DFT results

- Sr2Zn3O5 in Immm: HSE06 hybrid DFT minimum vertical separation between the two lowest conduction bands near the CBM (HSE06, up to 5 eV) 2.56 eV
- Ga1 O3 Sc1 in P6₃cm, #185: HSE06 hybrid DFT minimum vertical separation between the two lowest conduction bands near the CBM (HSE06, up to 5 eV) 0.92 eV